r²SCAN+rVV10 predicts that the (10-17) surface of ScHfMnCo3 (R3m) has a surface energy of 2.54 J/m2.

r²SCAN predicts that potassium vanadium sulfide (KV4S8) (#187) has a volume of 22.7 Å³/atom.

r²SCAN predicts that Cu2RuO6 (P2/m) has a largest atomic moment of 0.66 μB, a magnetisation of 0.00 T, a size of the spin polarisation at Fermi level of 0.00 % and a lead of parallel spins over the best other order of -31 meV per magnetic atom.

AFQMC on the volume (with the RPA's size correction) gives Ge3SiO8 (C2/m) a bulk modulus by AFQMC of 255 GPa, a volume by AFQMC of 8.91 Å³ per atom and a correction by AFQMC to the volume of 0.0 %.